Calculated properties

Os₂B₃ (P6₃/mmc)
functional: MACE-MPA-0 (machine-learned potential)
shear modulus (Hill average): 154.8 GPa
Young's modulus (Hill average): 399.0 GPa
elastic constant C11: 482.0 GPa
elastic constant C12: 218.6 GPa
elastic constant C13: 206.0 GPa
elastic constant C33: 620.5 GPa

Nb₃TiCN₃ (P3m1)
functional: r²SCAN
lattice constant a: 3.052 Å
lattice constant c: 10.65 Å
density: 7.356 g/cm³
mean distance to the nearest neighbour: 2.177 Å
shortest distance from Ti to its first shell of neighbours: 2.101 Å
longest distance from Ti to its first shell of neighbours: 2.260 Å

Li5HCl4 (I4/mmm), +1% uniaxial strain along [110]
functional: r²SCAN
calculated band gap: 5.3 eV

A15 Cr₃Ge
functional: M06-SX
density of states within about 0.2 eV of the Fermi level: 0.400 states/eV per atom

Y2Co5Sb2 (P4/mmm)
functional: HSE
remark: doubtful: it includes the strain energy of another functional's geometry
formation energy: -0.2 eV per atom

Cd₄Sb₂Te (I4/mmm)
functional: BEEF-vdW
formation energy: 0.2 eV per atom

PtV₃B₄ (Pmmm), +1.5% (001) biaxial strain
functional: GGA-PBEsol
density of states within about 0.2 eV of the Fermi level: 0.775 states/eV per atom
energy relative to the unstrained cell: 5.062 meV/atom
mean in-plane stress, positive in tension: 6.093 GPa

InGeTe₂ (P4/mmm)
functional: mBEEF
calculated band gap: 0.0 eV